HF_ads on rhodium (100) | detailed balance with unit sticking on r2SCAN+rVV10//rev-vdW-DF2 (remark: the same calculation in rev-vdW-DF2 missed its lab check on binding energies) | log10(kd/s⁻¹) for desorption at 200 °C 10.5 | log10(kd/s⁻¹) for desorption at 300 °C 10.9 | log10(kd/s⁻¹) for desorption at 400 °C 11.2
Co/Si-terminated CoSi2(110) with adsorbed CoH(PF3)4 | detailed balance with unit sticking on r2SCAN+rVV10//rev-vdW-DF2 (remark: the same calculation in rev-vdW-DF2 missed its lab check on binding energies) | log10(kd/s⁻¹) for desorption at 200 °C 11.3 | log10(kd/s⁻¹) for desorption at 300 °C 12.4 | log10(kd/s⁻¹) for desorption at 400 °C 13.0